Simulation summary

crystal & system & theory & shortest B–O separation, defect charge +5 [Å] & off-centre displacement of the B atom at charge +5 [Å] & shortest B–O separation, defect charge +4 [Å] & off-centre displacement of the B atom at charge +4 [Å] & shortest B–O separation, defect charge +3 [Å] & off-centre displacement of the B atom at charge +3 [Å] \\
\hline
rutile GeO₂ & B incorporated on the O sublattice & r2SCAN & 1.47 & 1.73 & 1.48 & 1.74 & 1.44 & 1.96 \\